Ag5Al6 (space group C2/m), (001) facet, 13.3 Å slab / DFT (r2SCAN) (remark: doubtful) / density of states within about 0.2 eV of the Fermi level: 0.379 states/eV per atom
ScAg2In4 (space group P4/mmm) / DFT (r2SCAN) / lattice constant a: 4.670 Å / lattice constant c: 7.081 Å
Au2In3 (space group P6_3/mmc), (0001) facet, 13.2 Å slab / DFT (r2SCAN) / work function: 3.83 eV
Mn3Cu4Ge2 (space group P-62m) / SevenNet-0 (machine-learned potential) / volume: 12.8 Å³/atom
LaBiO4 (space group C2/c), (001) surface, 8.3 Å film / hybrid DFT (HSE06) / calculated band gap: 2.36 eV
CaPtPdGa2 (space group I-4m2), neutral Pd vacancy, 25-atom cell / SCAN+rVV10 / density of states within about 0.4 eV of the Fermi level: 0.407 states/eV per atom
YNp3Sb4 (space group Pm-3m) / hybrid DFT (HSE06) / density of states within about 0.4 eV of the Fermi level: 0.116 states/eV per atom / spin polarisation near the Fermi level: 46.28 % / largest spin moment on one atom: 3.833 μB / energy of mixing from NpSb and YSb in the Fm-3m structure: -254.5 meV/atom
Sc3Hf2NbN6 (space group C2/m) / r2SCAN+D3(BJ) (remark: doubtful: it includes the strain energy of another functional's geometry) / formation energy: -2.07 eV/atom